First-principles data

Formula; Symmetry; Method; Total EPC strength λ; Electron MFP at 300 K [nm]
Ca2GeAl; Cmcm; DFT (r2SCAN); 0.599; 4.210
TaPt2; Cmcm; DFT (r2SCAN); 0.408; 8.104
VMo; Cmmm; DFT-PBEsol; 0.339; 10.21
AlCu; Cm; DFT (r2SCAN); 0.199; 22.74